DFT results

With linear response in LDA, we obtain for MoPt2 (space group Immm) a highest Stoner factor of 0.50.